We ran rev-vdW-DF2//r2SCAN+rVV10 on SiF3 bound to hydroxylated α-Al2O3(0001), areal density of bridging OH 15.3/nm² (adsorbed without dissociation, 0.73/nm²) (remark: not checked against measurements) and found that its E_slab+ads − E_slab − E_ads,free is -0.85 eV.
When the reaction [C5H4N]* + Mo(NtBu)2(NMe2)2 → NMe2* + [C5H4N]Mo(NtBu)2(NMe2)* (Mo(NtBu)2(NMe2)2 = bis(tert-butylimido)bis(dimethylamido)molybdenum) at a full inhibitor layer of pyridine (bound by pyridine → C5H4N* + ½ H2; 4.6 per nm²), less one molecule per cell, on Mo (110), bare (supercell area of 1.54 nm²) is calculated with r2SCAN+rVV10 (remark: not checked against measurements; from a constrained structure, not a true saddle; its electronic state is in doubt), the E_a from the adsorbed state is 1.79 eV.
We ran r2SCAN+rVV10 on the reaction O-HfCl3* + H2O → O-HfCl2(OH)* + HCl (co-reactant's ligand exchange; following O-H* + HfCl4 → O-HfCl3* + HCl; the grafted Hf is bonded to two O and one OH of the surface) on hydroxylated m-ZrO2(001) with 7.5 bridging OH groups per nm² (surface supercell of 1.07 nm²) (remark: other bonds change too) and found that its zero-point vibrational energy (ZPVE) correction to the barrier height, measured from the adsorbed state is -0.07 eV, its zero-point energy correction to the transition-state energy relative to the separated reactants is 0.06 eV and its ΔE_ZPE of the overall reaction, from separated reactants to separated products is -0.07 eV.
When the gas-phase reaction MgI2 + NH3 → MgI(NH2) + HI is calculated with CCSD(T)//PBE0-D3(BJ) (remark: not checked against measurements), the reaction enthalpy ΔH_r at T = 298 K is 130.8 kJ/mol.
When tetragonal P42/nmc HfO2 with Gd and Nb substituting 3.12% and 3.12% of the cations, respectively (fully relaxed, single Hf30GdNbO64 SQS) is calculated with DFT (PBEsol) (remark: the same calculation in r2SCAN+rVV10 missed its lab check), the ΔE relative to the polar Pca2_1 phase is 62.8 meV per formula unit.
When a magnesium–oxygen divacancy in rock-salt MgO (lowest formation energy configuration for each q) is calculated with r2SCAN meta-GGA (remark: the supercell may bias an open shell's anisotropy; not checked against measurements), the lowest of the three principal elastic dipole components, charge -1, Fermi level pinned to the VBM (positive = lattice dilation) is 1.2 eV, the intermediate principal double-force moment of the defect (elastic dipole, positive = expansive), charge -1, Fermi level at the top of the valence band is 4.2 eV and the largest eigenvalue of the defect force-dipole tensor at charge -1, with the Fermi level at the valence band edge (positive when the defect expands the lattice) is 4.2 eV.
When an O atom (bonded to 3 In and 1 Zn; 3.81 Å from the defect) at an O vacancy (charge +2; the missing O was bonded to 3 In and 1 Zn; nearest metals Zn at 2.1 Å, In at 2.2 Å, In at 2.5 Å, In at 2.7 Å and Zn at 3.4 Å) in amorphous indium zinc oxide with an atomic In:Zn ratio of 1:1 is calculated with LAK on r2SCAN geometries (remark: such values missed their lab check; a learned potential made the glass), the nuclear quadrupole coupling constant C_Q of ¹⁷O is -1.98 MHz.
When interstitial Li in HfO2 [P42/nmc] is calculated with HSE06 hybrid DFT, the nearest-neighbor Li-O distance (charge state +1) is 1.93 angstrom.